1. added Li atom in a-SiOCN (11% H), averaged over the lowest-energy site in each cell: r2SCAN+rVV10 on r2SCAN geometries (remark: not checked against measurements; the glass is a bond-switching model; charge or spin leaves the guest in some cells) transition level ε(0/+1) measured from the VBM 3.59 eV
2. 2H-MoS2 (P6_3/mmc, hexagonal), ruthenium interstitial: G₀W₀@r2SCAN + r2SCAN+rVV10 relaxation energies (remark: a lower state may be missing; less sure for a partly filled d or f shell; a charge may not be stable; not converged with the cell's size; not checked against measurements) transition level ε(-2/-1) measured from the VBM 1.28 eV
3. wurtzite AlN (P63mc), C on N's site next to interstitial H, in its lowest form at each charge: hybrid DFT (HSE06) (remark: the pair may not be bound; not checked against measurements) transition level ε(-2/0) measured from the VBM 4.47 eV, ∂(ε(0/-2) − E_VBM)/∂P 12 meV/GPa, d(EC − ET)/dp, 0/-2 level 31 meV/GPa
4. beta-MoSi2 (P6222), interstitial Cl: DD-RSH-CAM (remark: an unsure finite-size correction; a lower state may be missing; this method missed its lab check) transition level ε(-1/+1) measured from the VBM 0.23 eV, transition level ε(-1/+1) measured down from the CBM 0.13 eV
5. theta-Al2O3 (C2/m, monoclinic), vacancy–nitrogen complex (V_Al–N_O), energetically preferred configuration in each charge state: DD-r2SCAN (remark: not checked against measurements) transition level ε(-2/0) measured from the VBM 3.63 eV, ∂(ε(0/-2) − E_VBM)/∂P -10 meV/GPa, d(EC − ET)/dp, 0/-2 level 55 meV/GPa
6. beta-Si3N4, silver interstitial, total magnetic moment 1 μB for q = -2 and 0 μB for q = -3: hybrid DFT (HSE06) (remark: one charge is never the lowest (negative U)) transition level ε(-3/-2) measured from the VBM 5.23 eV, transition level ε(-3/-2) measured down from the CBM 0.54 eV
7. Sn-for-Se substitution in a freestanding monolayer of InSe: r2SCAN+rVV10 (remark: such values missed their lab check) transition level ε(+1/+2) measured from the VBM -0.57 eV, transition level ε(+1/+2) measured down from the CBM 2.64 eV, defect level ε(+2/+1) with respect to the vacuum level -6.84 eV, transition level ε(0/+1) measured from the VBM 0.19 eV, transition level ε(0/+1) measured down from the CBM 1.88 eV, defect level ε(+1/0) with respect to the vacuum level -6.08 eV
8. cuprite Cu2O, carbon dopant on an oxygen site: G₀W₀@r2SCAN + r2SCAN relaxation energies (remark: spin-orbit coupling matters here, and is left out; a charge may not be stable; the carriers probably lie mostly on the host's atoms; not converged with the cell's size; not checked against measurements) transition level ε(-2/-1) measured from the VBM 1.60 eV
9. 3C-SiC (F-43m, cubic), gallium dopant on a carbon site: DD-RSH-CAM (remark: this method missed its lab check) transition level ε(+1/+2) measured from the VBM 0.96 eV, transition level ε(+1/+2) measured down from the CBM 1.49 eV, transition level ε(0/+1) measured from the VBM 1.37 eV, transition level ε(0/+1) measured down from the CBM 1.07 eV, transition level ε(-1/0) measured from the VBM 1.84 eV, transition level ε(-1/0) measured down from the CBM 0.61 eV [experiment: SiC (3C, F-43m): defect level above the valence band 343 meV, or 0.343 eV (single crystal, for Ga, acceptor, cubic site, photoluminescence), defect level above the valence band 0.34 eV (for Ga, acceptor)]
10. baddeleyite (ZrO2), chromium dopant on a zirconium site, total magnetic moment 3 μB for q = -1 and 4 μB for q = -2: HISS (remark: this method missed its lab check) transition level ε(-2/-1) measured from the VBM 4.80 eV, transition level ε(-2/-1) measured down from the CBM 1.34 eV
11. wurtzite BeO (P63mc), P on Be's site: hybrid DFT (HSE06) (remark: a charge may not be stable; the host's gap may be too narrow) transition level ε(0/+1) measured from the VBM 5.69 eV, transition level ε(0/+1) measured down from the CBM 3.87 eV, transition level ε(-1/0) measured from the VBM 5.82 eV, transition level ε(-1/0) measured down from the CBM 3.75 eV
12. sinoite (Si2ON2), lanthanum dopant on a silicon site: DD-RSH-CAM (remark: less sure for a partly filled d or f shell; a charge may not be stable; the host's gap may be too wide; this method missed its lab check) transition level ε(-3/-2) measured from the VBM 7.24 eV, transition level ε(-3/-2) measured down from the CBM 0.86 eV
13. α-quartz SiO2, aluminum dopant on a silicon site, total magnetic moment 2 μB for q = +1 and 1 μB for q = 0: HISS (remark: this method missed its lab check) transition level ε(0/+1) measured from the VBM 0.74 eV, transition level ε(0/+1) measured down from the CBM 8.24 eV
14. As2Se3 (C2/m), interstitial Cl: hybrid DFT (HSE06) (remark: a lower state may be missing; not converged with the cell's size; this method missed its lab check) transition level ε(-1/+1) measured from the VBM 0.62 eV, transition level ε(-1/+1) measured down from the CBM 0.40 eV
15. rhombohedral Sb2Te3 (R-3m, rhombohedral), silicon dopant on a tellurium site, 3a site, CN = 6 (Sb), d_avg = 3.17 Å: DD-RSH-CAM + a hydrogenic model with r2SCAN's band mass (remark: an unsure finite-size correction; spin-orbit coupling matters here, and is left out; this method missed its lab check) transition level ε(-1/0) measured from the VBM 0.00 eV, transition level ε(-1/0) measured down from the CBM 0.28 eV, transition level ε(-2/-1) measured from the VBM 0.00 eV, transition level ε(-2/-1) measured down from the CBM 0.28 eV
16. corundum-type Ga2O3, silicon interstitial: r2SCAN with HSE06 band edges (remark: a lower state may be missing; an unsure finite-size correction; the host's gap may be too narrow) transition level ε(+2/+4) measured from the VBM 3.92 eV, transition level ε(+2/+4) measured down from the CBM 0.72 eV